Simulation summary

## hexagonal SrCuP(112̄0) surface (space group P6̄m2, #187), t_film = 6.1 Å
r2SCAN meta-GGA results
ionisation energy: 3.5 eV

## MoSSe, P substituting for Se in a sheet, 1 in 12
HISS results
calculated widest DOS gap near the Fermi level EF: 1.117 eV
calculated occupied-unoccupied gap: 0.929 eV
cell spin magnetic moment: 1 Bohr magnetons
highest spin moment of any atom: 0.322 Bohr magnetons

## cubic CaLaCuGa (space group F4̄3m, #216)
PET-MAD-S 1.6 (machine-learned potential) results
lowest Γ-point phonon frequency excluding acoustic modes (imaginary reported as negative): 37.87 cm-1

## monoclinic Cu₃Al₅ (space group C2/m, #12)
DFT (PBEsol) results
volume: 14 Å³/atom

## tetragonal Ca₄AgAu₃Pb₈ (space group I4̄2m, #121)
PET-OMat-S (machine-learned potential) results
remark: doubtful: it relaxed to a cell whose proportions differ from the given one's by over 8%
volume: 27 Å³/atom

## orthorhombic HfTa₂C₂(0 1 0) surface (space group Immm, #71), t_film = 6.5 Å
DFT (PBEsol) results
electron work function: 3.8 eV

## trigonal SrMgAg₂Zn₂(101̄0) surface (space group P3̄m1, #164), t_film = 11.7 Å
PET-MAD-S 1.6 (machine-learned potential) results
surface energy per unit area: 1.0 J/m^2

## Ga3SeS2 (space group Cm), sheet, 1 layer
r2SCAN+D3(BJ) results
energy of cleavage: 0.3 J/m^2

## trigonal Ga₃BN₂P₂ (space group P3m1, #156), neutral Ga vacancy (V_Ga) (site 2 of 3), 32-atom cell, chemical potentials of the pure elements
DFT (PBEsol) results
defect formation energy: 0.4 eV

## rhombohedral LuAlB₂O₆ (space group R3̄, #148), Sn replacing Al (Sn_Al), sublattice concentration 1/4
DD-PBE0 results
calculated widest DOS gap near the Fermi level EF: 4.233 eV
calculated occupied-unoccupied gap: 2.337 eV
cell spin magnetic moment: 1 Bohr magnetons
highest spin moment of any atom: 0.287 Bohr magnetons

## hexagonal AgI (space group P6₃mc, #186), neutral Ag vacancy (V_Ag) (site 2 of 2), I-rich environment, 32 atoms per supercell
HSE06+D3(BJ) results
remark: doubtful: it includes the strain energy of another functional's geometry
defect formation energy: 0.3 eV

## tetragonal PtS (space group P4₂/m, #84), B replacing Pt (B_Pt) (site 1 of 3), sublattice concentration 1/16
r2SCAN+rVV10 results
cell spin magnetic moment: 1 Bohr magnetons
highest spin moment of any atom: 0.402 Bohr magnetons